single tin adatom at an A-type step, with its square microfacet, on Cu(111) / RPBE (remark: the same calculation in r2SCAN+rVV10 missed its lab check on metal adatoms) / adsorption energy at the step's foot, from the free atom (negative if bound): -3.565 eV
single Mo adatom at a densely packed step edge of Pd(100) / RPBE (remark: the same calculation in r2SCAN+rVV10 missed its lab check on metal adatoms; the adatom is metastable, as it's lower once it enters or rearranges the surface; the slab's magnetism may be an artefact) / adsorption energy at the step's foot, from the free atom (negative if bound): -4.634 eV